Calculated properties

formula  symmetry  method  result
CaAcAsTe  R3m  r²SCAN+rVV10  field gradient Vzz (As) 1.36 ×10²¹ V/m²; field gradient's asymmetry (As) 0.00; quadrupole coupling size (As) 10.3 MHz; highest NQR line (As) 5.13 MHz; field gradient Vzz (Te) 0.72 ×10²¹ V/m²; field gradient's asymmetry (Te) 0.00
TiAuIn  P63/mmc  r2SCAN  interband ε2 (3 eV) 16; interband ε2 (5 eV) 13
CrAg8  I4/mmm  r2SCAN  formation energy 0.07 eV per atom
RuRh5  Cmmm  r2SCAN  interband ε2 (3 eV) 18; interband ε2 (5 eV) 3.9